DFT results

a free-standing (001) film of 6 cation layers cut from monoclinic (P21/c) HfO2, with 1 × (O replaced by NH) on each face per 26 Å² cell / r2SCAN+rVV10 (remark: not checked against measurements) / change from the bulk in the spacing between cation layers 1 and 2 (counted from the surface, mean of both faces) 0.8 % / change from the bulk in the spacing between cation layers 2 and 3 (counted from the surface, mean of both faces) 1.3 % / change from the bulk in the spacing between cation layers 3 and 4 (counted from the surface, mean of both faces) 1.0 %
the gas-phase dissociative ionization e⁻ + RhCl2Br → RhCl2⁺ + Br + 2 e⁻ / PBE0-D3(BJ)//ωB97X-D3(BJ) (remark: not checked against measurements; a ground state's spin is unsure) / thermochemical threshold energy at 0 K 11.58 eV
the reaction C2H5* → C2H4* + H* on Al/Rh-terminated RhAl(110) / rev-vdW-DF2 (remark: this method missed its lab check) / activation barrier from the adsorbed reactant 0.48 eV
ZB indium phosphide, indium interstitial, charge +2, spin 1/2, about Td symmetry, nucleus: P with 4 In at 2.52 to 2.57 Å, 4.96 Å from the atom with the most spin, mean of 12 alike / PBEsol on HSE06 geometries / net spin on the atom (in its Voronoi cell) 0.003 electrons
Ru (0001), bare, reaction C6H13S* + H2O → HexSH + OH* at a full inhibitor layer of hexanethiol (bound by HexSH → C6H13S* + ½ H2; 5.7 per nm²), surface cell area 1.57 nm² / optB88-vdW//r2SCAN+rVV10 (remark: r2SCAN+rVV10 missed its lab check on layers' densities and losses; a higher saddle may lie on the way) / activation barrier (from the adsorbed state) 1.27 eV / transition-state energy (relative to the separated reactants) 1.01 eV
a shorted capacitor of polar (Pca21) Hf0.5Zr0.5O2 (001) between W(110) electrodes, 8 cation planes thick, ordered alloy, at -1% biaxial strain, bcc W strained to fit the film, abrupt single-domain model, polarization counted from cubic fluorite / r2SCAN+rVV10 (remark: not checked against measurements) / out-of-plane zero-field polarization of the structure in the film's middle (counted from cubic fluorite) 60.9 μC/cm² / electric displacement field in the film's middle 61.5 μC/cm² / out-of-plane strain in the film's middle (relative to the bulk at the same in-plane lattice) -0.2 % / mean out-of-plane polar cation-anion offset in the bulk 0.30 Å
the gas-phase ion-pair formation e⁻ + CH3CF2CH3 → CH3CF2⁺ + CH3⁻ + e⁻, parent molecule: 2,2-difluoropropane / r2SCAN-D4//ωB97X-D3(BJ) (remark: not checked against measurements) / thermochemical threshold energy at 0 K 11.61 eV
P21/c ZrO₂ with 6.25% of the cations replaced by Sc, charge-balanced by O vacancies at 1.56% site concentration, in-plane lattice fixed to the polar phase's (111) plane at +3% biaxial strain, most stable orientation of this phase, one Zr₃₀Sc₂O₆₃ special quasirandom structure / HSE06 on r2SCAN+rVV10 geometries (remark: not checked against measurements) / theoretical band gap (counting any defect levels) 4.99 eV
reaction cyclo[CH(SiH)CHCHCHCH]* → cyclo[CH(Si)CHCHCHCH]* + H* on Si-terminated TiSi(210) (axes b < c < a) / rev-vdW-DF2 / Si-H distance in the transition state (breaking bond) 2.09 Å / magnitude of the transition state's imaginary frequency (rigid slab) 468 cm-1 / net Bader charge on the adsorbate in the transition state -0.75 e / zero-point correction to the forward barrier -0.06 eV
α-cristobalite SiO2(101) with 4.9 single silanols per nm², Cl atom (in Cl2H2NZr; bonded to Zr; one of 2 alike) of the adsorbed product of the step O-ZrCl3* + NH3 → O-ZrCl2(NH2)* + HCl (earlier: ZrCl4 binds at O-H and loses Cl as HCl), coverage 0.61 per nm² / PBEsol ΔSCF on r2SCAN+rVV10 geometries (remark: its lab check passed, but had no case like this; the product may have lower forms) / core-level Cl 2p3/2 binding energy (from the vacuum level of the adsorbate-free surface, calibrated to one measured line) 204.72 eV
aqueous half-reaction [Co(OH)3(H2O)3] + H⁺ + e⁻ ⇌ [Co(OH)2(H2O)4] / LC-ωPBE-D3(BJ)/SMD//B3LYP-D4 with no outer waters (remark: the same calculation in ωB97M-V/SMD missed its lab check; the method's mean absolute error on like measurements is 0.44 V) / standard reduction potential vs SHE 1.51 V
gas-phase reaction Ir(acac)(cod) → Ir(cyclo[CH2CH2CHCHCH2CHCHCH])(acac) + H, acac: acetylacetonate, cod: 1,5-cyclooctadiene / a collision-limit estimate on r2SCAN-D4//PBE0-D3(BJ) with Lindemann falloff (remark: not checked against measurements) / log10 of an upper bound on the rate constant in s⁻¹ (300 °C, in 100 Pa of N2) -15.1
(001)-oriented polar orthorhombic Hf₀.₅Zr₀.₅O₂ (space group Pca2_1) between short-circuited titanium-terminated TiN(111) electrodes, 8 cation planes thick, ordered alloy, rock-salt TiN strained to fit the film, abrupt single-domain model, polarization counted from cubic fluorite, with Ti in place of all the outermost cations at its top interface, polarized away from the top interface, at the interface that the polarization points toward / r2SCAN+rVV10 (remark: not checked against measurements; the film became distorted at an interface; the film reconstructed here) / areal density of contacts from the film's Zr to the electrode's Ti 13.9 per nm² / shortest length of contacts from the film's Zr to the electrode's Ti 2.89 Å / mean length of contacts from the film's Zr to the electrode's Ti 3.37 Å
CoAl (space group Pm-3m), free-standing 1.4 nm thick (110) film, 7 atomic layers, 300 K, current along [1-10] / RPBE on rescaled PBEsol geometries (remark: not checked against measurements) / ballistic conductance per width (Fermi level shifted by -0.2 eV) 8.65 G₀/nm / ballistic conductance per width (Fermi level shifted by -0.1 eV) 8.03 G₀/nm / ballistic conductance per width (Fermi level shifted by +0.1 eV) 7.39 G₀/nm / ballistic conductance per width (Fermi level shifted by +0.2 eV) 10.3 G₀/nm
gaseous B(OEt), name: ethoxoboron / binary-encounter-Bethe (BEB) theory on Hartree-Fock orbitals with an ωB97M-V threshold (remark: not checked against measurements) / total electron-impact ionization cross section at 10 eV 0.159 Å² / total electron-impact ionization cross section at 12 eV 0.540 Å² / total electron-impact ionization cross section at 15 eV 1.14 Å² / total electron-impact ionization cross section at 20 eV 2.69 Å² / total electron-impact ionization cross section at 30 eV 5.32 Å² / total electron-impact ionization cross section at 50 eV 7.65 Å²
OH-terminated amorphous Ta₂O₅ (4.7 OH nm⁻²), HfCl4 adsorbed on a full inhibitor layer of butanethiol (bound by BuSH + OH* → C4H9S* + H2O; 3.1 per nm²), less one molecule per cell,, surface cell area 1.27 nm² / r2SCAN+rVV10 (remark: one patch of a glass that a learned potential made; the slab has a lower form) / shortest distance from the molecule's Cl to the surface's H 2.07 Å / shortest distance from the molecule's Hf to an inhibitor's S 2.72 Å / shortest distance from the molecule's Hf to the surface's O 2.28 Å / height of the precursor's Hf above the undisturbed layer's top heavy atom -1.7 Å / net Bader charge of the adsorbed molecule -0.11 e
breakup of surface-bound TaNBr₃ into surface-bound TaBr₃ and N fragments on (101̄1)-oriented, N-terminated epsilon-phase TaN / rev-vdW-DF2 (remark: this method puts whole depositions too far uphill) / reaction energy (each species adsorbed separately) 0.87 eV
amorphous In-Ga mixed oxide with a molar In-to-Ga ratio of 1:1, O atom (neighbours Ga at 1.81 Å (which has 4 O), In at 2.08 Å (5 O), In at 2.20 Å (6 O); 2.58 Å from the defect) at interstitial H (charge -1; as H on metal; nearest metals In at 1.8 Å, Ga at 2.7 Å, In at 2.8 Å, Ga at 2.9 Å and Ga at 3.1 Å) / LAK on r2SCAN geometries (remark: such values missed their lab check; a learned potential made the glass; usually not the lowest form at this charge) / quadrupole coupling C_Q of ¹⁷O 4.40 MHz / field-gradient asymmetry η 0.13
H-terminated Si(001)-(2×1) with one subsurface C atom directly below the reaction site, reaction SiCl2(g) + H* → SiHCl2* (insertion in a surface bond) at a surface Si atom, 2.36 nm² supercell / transition-state theory on ωB97M-V//r2SCAN+rVV10 (remark: not checked against measurements) / log10 of the rate of crossing the barrier in s⁻¹ (from the gas at 1 Torr, per free site, 400 °C) -0.2 / log10 of the rate of crossing the barrier in s⁻¹ (from the gas at 1 Torr, per free site, 600 °C) 0.1 / log10 of the rate of crossing the barrier in s⁻¹ (from the gas at 1 Torr, per free site, 800 °C) 0.4 / log10 of the rate of crossing the barrier in s⁻¹ (from the gas at 1 Torr, per free site, 1000 °C) 0.7 / log10 of the rate constant of crossing the barrier in s⁻¹ (from the adsorbed state, 400 °C) 8.0 / log10 of the rate constant of crossing the barrier in s⁻¹ (from the adsorbed state, 600 °C) 9.0
gaseous InCl(NH3), name: amminechloroindium / ωB97M-V//ωB97X-D3(BJ) (remark: not checked against measurements) / vertical ionization energy 8.64 eV / adiabatic ionization energy 8.13 eV / adiabatic electron affinity (the anion is in loosely held pieces) 0.19 eV / anion vertical detachment energy (the anion is in loosely held pieces) 0.66 eV
N on O's site in amorphous InGaZnO4, at an O site originally bonded to Ga at 1.89 Å, Ga at 1.89 Å, In at 2.20 Å, Fermi level at the conduction band minimum, against ½N2 and ½O2 / HSE (remark: a learned potential made the glass; not checked against measurements, and a related check on crystals missed; a single hole may be bound too weakly; one site in one model) / formation energy (charge 0) 4.45 eV
TiN (100), bare, MoCl5 adsorbed on a full inhibitor layer of aniline (bound by aniline → C6H6N* + ½ H2; 4.5 per nm²), less one molecule per cell,, cell footprint 1.78 nm², gas pressure set to 10 Pa / transition-state theory on r2SCAN+rVV10 (remark: not checked against measurements; the adsorbed precursor is ionized, so this holds only at about one per cell; with estimated vibrations) / log10 of the equilibrium fractional coverage by the intact molecule, ignoring reactions (400 °C) -1.5
amorphous In-Zn oxide (In:Zn = 1:3), O vacancy (charge +1; the missing O was bonded to 1 In and 3 Zn; nearest metals Zn at 2.0 Å, Zn at 2.2 Å, In at 2.4 Å, Zn at 2.8 Å and Zn at 3.4 Å) / HSE (remark: not checked against measurements; a learned potential made the glass; it may ionize in a larger cell) / energy relative to the mean of the two neighbouring charge states (positive if this form is never stable) 1.15 eV
partially I-substituted Si(111):H (one H per top Si atom, 2.6 H nm⁻² exchanged for I), removal of one surface atom as SiI2(g), 1.15 nm² supercell / HSE06//r2SCAN+rVV10 (remark: not checked against measurements; an upper bound) / removal energy (at the easiest site found, with any ligands taken from the surface) 6.56 eV